Calculated properties

Rb₂GeSeTe (P2₁/m, #11) / revM06 / computed lowest direct bandgap 2.968 eV
FeHf₅S₆ (P3̄1m, #162) / PET-OMat-S (machine-learned potential) (remark: not the ground state) / formation energy -1.19 eV/atom